Crystal	System	Theory	Remark	Result
magnesium- and hafnium-codoped wurtzite Al0.75Sc0.25N, with 8.33% and 8.33% of cation sites occupied, respectively	fully relaxed, single Al28Sc12Hf4Mg4N48 SQS	r2SCAN+rVV10	-	average Born dynamical charge of Al transverse to the c axis 2.64 e; average Born effective charge of Al along the c axis 2.76 e; average Born dynamical charge of Hf transverse to the c axis 3.55 e; average Born effective charge of Hf along the c axis 4.11 e; average Born dynamical charge of Sc transverse to the c axis 3.00 e; average Born effective charge of Sc along the c axis 3.30 e
aluminum and tantalum co-doped HfO2, monoclinic P21/c polymorph, 6.25% and 6.25% of cation sites respectively	in-plane lattice fixed to the polar phase's (001) plane at +2% biaxial strain, most stable orientation of this phase, one Hf28Al2Ta2O64 special quasirandom structure	r2SCAN+rVV10	-	mean Born charge of aluminum 3.47 e; mean Born charge of hafnium 5.12 e; mean Born charge of tantalum 6.20 e; mean Born charge of oxygen -2.54 e
zinc- and silicon-codoped wurtzite Al0.75Sc0.25N, with 8.33% and 8.33% of cation sites occupied, respectively	fully relaxed, single Al28Sc12Si4Zn4N48 SQS	r2SCAN+rVV10	-	average Born dynamical charge of Al transverse to the c axis 2.62 e; average Born effective charge of Al along the c axis 2.74 e; average Born dynamical charge of Si transverse to the c axis 3.22 e; average Born effective charge of Si along the c axis 3.32 e; average Born dynamical charge of Sc transverse to the c axis 3.03 e; average Born effective charge of Sc along the c axis 3.32 e
m-ZrO2 (space group P21/c) with substitutional Al at 12.5% and Ti at 6.25% of cation sites plus charge-compensating vacancies at 3.12% of O sites	fully relaxed, single Zr26Al4Ti2O62 SQS	r2SCAN+rVV10	-	mean Born charge of aluminum 3.36 e; mean Born charge of zirconium 5.21 e; mean Born charge of titanium 4.73 e; mean Born charge of oxygen -2.56 e
AlN (wurtzite), B content 8.33% of cation sites	fully relaxed, single Al44B4N48 SQS	r2SCAN+rVV10	-	average Born dynamical charge of Al transverse to the c axis 2.53 e; average Born effective charge of Al along the c axis 2.70 e; average Born dynamical charge of B transverse to the c axis 2.35 e; average Born effective charge of B along the c axis 2.35 e; average Born dynamical charge of N transverse to the c axis -2.52 e; average Born effective charge of N along the c axis -2.67 e
aluminum and tantalum co-doped Hf0.5Zr0.5O2, monoclinic P21/c polymorph, 6.25% and 6.25% of cation sites respectively	in-plane lattice fixed to the polar phase's (001) plane at +2% biaxial strain, most stable orientation of this phase, one Hf14Zr14Al2Ta2O64 special quasirandom structure	r2SCAN+rVV10	-	mean Born charge of aluminum 3.49 e; mean Born charge of hafnium 5.16 e; mean Born charge of zirconium 5.23 e; mean Born charge of tantalum 6.27 e; mean Born charge of oxygen -2.58 e
wurtzite AlN doped with O (6.25% of anion sites), charge-compensated by cation vacancies (2.08% of cation sites)	(0001)-oriented film, +1% biaxial strain, Al47N45O3 supercell	r2SCAN+rVV10	-	average Born dynamical charge of Al transverse to the c axis 2.53 e; average Born effective charge of Al along the c axis 2.69 e; average Born dynamical charge of N transverse to the c axis -2.51 e; average Born effective charge of N along the c axis -2.64 e; average Born dynamical charge of O transverse to the c axis -2.00 e; average Born effective charge of O along the c axis -2.55 e
wurtzite Al0.67Sc0.33N with Ti on 2.08% of the cation sites and C on 2.08% of the anion sites	fully relaxed, single Al31Sc16TiCN47 SQS	r2SCAN+rVV10	-	average Born dynamical charge of Al transverse to the c axis 2.66 e; average Born effective charge of Al along the c axis 2.79 e; average Born dynamical charge of Sc transverse to the c axis 3.00 e; average Born effective charge of Sc along the c axis 3.26 e; average Born dynamical charge of Ti transverse to the c axis 3.15 e; average Born effective charge of Ti along the c axis 2.88 e
Al0.67Sc0.33N (wurtzite), Y content 8.33% of cation sites	(0001) film, in-plane biaxial strain 0%, a single quasi-random Al28Sc16Y4N48 configuration	r2SCAN+rVV10	-	average Born dynamical charge of Al transverse to the c axis 2.67 e; average Born effective charge of Al along the c axis 2.75 e; average Born dynamical charge of Sc transverse to the c axis 3.01 e; average Born effective charge of Sc along the c axis 3.28 e; average Born dynamical charge of Y transverse to the c axis 3.20 e; average Born effective charge of Y along the c axis 3.37 e
lithium- and silicon-codoped wurtzite AlN, with 4.17% and 8.33% of cation sites occupied, respectively	fully relaxed, single Al42Si4Li2N48 SQS	r2SCAN+rVV10	-	average Born dynamical charge of Al transverse to the c axis 2.54 e; average Born effective charge of Al along the c axis 2.70 e; average Born dynamical charge of Si transverse to the c axis 3.08 e; average Born effective charge of Si along the c axis 3.23 e; average Born dynamical charge of Li transverse to the c axis 0.88 e; average Born effective charge of Li along the c axis 0.94 e
Al-doped tetragonal (P42/nmc) Hf0.5Zr0.5O2 with Al on 6.25% of cation sites and compensating vacancies on 1.56% of O sites	fully relaxed, single Hf15Zr15Al2O63 SQS	r2SCAN+rVV10	the tetragonal cell is distorted, and is tetragonal only on average; the cell is held, and may deform if free	mean Born charge of aluminum 3.22 e; mean Born charge of hafnium 5.20 e; mean Born charge of zirconium 5.34 e; mean Born charge of oxygen -2.61 e
AlN (wurtzite), In content 33.3% of cation sites	(0001) film, in-plane biaxial strain -1%, a single quasi-random Al32In16N48 configuration	r2SCAN+rVV10	-	average Born dynamical charge of Al transverse to the c axis 2.57 e; average Born effective charge of Al along the c axis 2.70 e; average Born dynamical charge of In transverse to the c axis 2.69 e; average Born effective charge of In along the c axis 2.87 e; average Born dynamical charge of N transverse to the c axis -2.61 e; average Born effective charge of N along the c axis -2.76 e
AlN (wurtzite), Lu content 16.7% of cation sites	(0001) film, in-plane biaxial strain +3%, a single quasi-random Al40Lu8N48 configuration	r2SCAN+rVV10	-	average Born dynamical charge of Al transverse to the c axis 2.59 e; average Born effective charge of Al along the c axis 2.77 e; average Born dynamical charge of Lu transverse to the c axis 2.81 e; average Born effective charge of Lu along the c axis 3.32 e; average Born dynamical charge of N transverse to the c axis -2.63 e; average Born effective charge of N along the c axis -2.86 e
magnesium- and tantalum-codoped wurtzite AlN, with 4.17% and 2.08% of cation sites occupied, respectively	fully relaxed, single Al45Mg2TaN48 SQS	r2SCAN+rVV10	-	average Born dynamical charge of Al transverse to the c axis 2.55 e; average Born effective charge of Al along the c axis 2.70 e; average Born dynamical charge of Mg transverse to the c axis 1.82 e; average Born effective charge of Mg along the c axis 1.95 e; average Born dynamical charge of Ta transverse to the c axis 3.65 e; average Born effective charge of Ta along the c axis 4.35 e
wurtzite AlN with Sr on 8.33% of the cation sites and Si on 8.33% of the cation sites	stress-free, one quasi-random Al40Sr4Si4N48 cell	r2SCAN+rVV10	-	average Born dynamical charge of Al transverse to the c axis 2.56 e; average Born effective charge of Al along the c axis 2.70 e; average Born dynamical charge of Sr transverse to the c axis 2.30 e; average Born effective charge of Sr along the c axis 2.34 e; average Born dynamical charge of Si transverse to the c axis 3.11 e; average Born effective charge of Si along the c axis 3.38 e
AlN (wurtzite), La content 25% of cation sites	fully relaxed, single Al36La12N48 SQS	r2SCAN+rVV10	-	average Born dynamical charge of Al transverse to the c axis 2.63 e; average Born effective charge of Al along the c axis 2.72 e; average Born dynamical charge of La transverse to the c axis 3.81 e; average Born effective charge of La along the c axis 3.97 e; average Born dynamical charge of N transverse to the c axis -2.93 e; average Born effective charge of N along the c axis -3.03 e
t-phase (P42/nmc) Hf0.5Zr0.5O2 with Al and Ge dopants on 12.5% and 6.25% of the cation sites and compensating vacancies on 3.12% of the O sublattice	fully relaxed, single Hf13Zr13Al4Ge2O62 SQS	r2SCAN+rVV10	the tetragonal cell is distorted, and is tetragonal only on average	mean Born charge of aluminum 3.14 e; mean Born charge of hafnium 5.12 e; mean Born charge of zirconium 5.26 e; mean Born charge of germanium 4.00 e; mean Born charge of oxygen -2.51 e
wurtzite Al0.67Sc0.33N with Zn on 12.5% of the cation sites and compensating vacancies on 4.17% of the N sites	stress-free, one quasi-random Al26Sc16Zn6N46 cell	r2SCAN+rVV10	-	average Born dynamical charge of Al transverse to the c axis 2.62 e; average Born effective charge of Al along the c axis 2.73 e; average Born dynamical charge of Sc transverse to the c axis 3.00 e; average Born effective charge of Sc along the c axis 3.33 e; average Born dynamical charge of Zn transverse to the c axis 1.77 e; average Born effective charge of Zn along the c axis 1.66 e
wurtzite AlN doped with 25% La on the cation sites, with the dopants aligned in continuous columns along the c axis	σ = 0, Al36La12N48 supercell	r2SCAN+rVV10	-	average Born dynamical charge of Al transverse to the c axis 2.66 e; average Born effective charge of Al along the c axis 2.57 e; average Born dynamical charge of La transverse to the c axis 3.91 e; average Born effective charge of La along the c axis 3.91 e; average Born dynamical charge of N transverse to the c axis -2.97 e; average Born effective charge of N along the c axis -2.91 e
wurtzite Al0.75Sc0.25N with B on 8.33% of the cation sites	(0001) film at -3% biaxial strain, one quasi-random Al32Sc12B4N48 cell	r2SCAN+rVV10	-	average Born dynamical charge of Al transverse to the c axis 2.60 e; average Born effective charge of Al along the c axis 2.74 e; average Born dynamical charge of B transverse to the c axis 2.21 e; average Born effective charge of B along the c axis 2.71 e; average Born dynamical charge of Sc transverse to the c axis 3.11 e; average Born effective charge of Sc along the c axis 3.18 e
monoclinic (P21/c) Hf0.5Zr0.5O2 with Al on 12.5% of the cation sites and compensating vacancies on 3.12% of the O sites	clamped to the polar phase's (001) plane at 0% biaxial strain, in its own lowest orientation, one quasi-random Hf14Zr14Al4O62 cell	r2SCAN+rVV10	-	mean Born charge of aluminum 3.40 e; mean Born charge of hafnium 5.07 e; mean Born charge of zirconium 5.12 e; mean Born charge of oxygen -2.52 e
AlN (wurtzite), Gd content 33.3% of cation sites	(0001) film, in-plane biaxial strain 0%, a single quasi-random Al32Gd16N48 configuration	r2SCAN+rVV10	-	average Born dynamical charge of Al transverse to the c axis 2.64 e; average Born effective charge of Al along the c axis 2.74 e; average Born dynamical charge of Gd transverse to the c axis 3.21 e; average Born effective charge of Gd along the c axis 3.37 e; average Born dynamical charge of N transverse to the c axis -2.83 e; average Born effective charge of N along the c axis -2.95 e
wurtzite Al0.75Sc0.25N with Be on 12.5% of the cation sites and compensating vacancies on 4.17% of the N sites	stress-free, one quasi-random Al30Sc12Be6N46 cell	r2SCAN+rVV10	-	average Born dynamical charge of Al transverse to the c axis 2.58 e; average Born effective charge of Al along the c axis 2.68 e; average Born dynamical charge of Be transverse to the c axis 1.78 e; average Born effective charge of Be along the c axis 1.70 e; average Born dynamical charge of Sc transverse to the c axis 3.00 e; average Born effective charge of Sc along the c axis 3.31 e
Al0.75Sc0.25N (wurtzite), Lu content 2.08% of cation sites	fully relaxed, single Al35Sc12LuN48 SQS	r2SCAN+rVV10	-	average Born dynamical charge of Al transverse to the c axis 2.61 e; average Born effective charge of Al along the c axis 2.74 e; average Born dynamical charge of Sc transverse to the c axis 2.99 e; average Born effective charge of Sc along the c axis 3.25 e; average Born dynamical charge of Lu transverse to the c axis 2.84 e; average Born effective charge of Lu along the c axis 2.95 e